{"formula": "Zn3SSe2", "sg": "Cm", "case": "As substituting for Se (site 1 of 4), 1 in 12", "xc": "HSE06", "calculated largest Eg near the Fermi energy [eV]": 2.058, "calculated energy of the lowest unoccupied state relative to the highest occupied state [eV]": 0.000}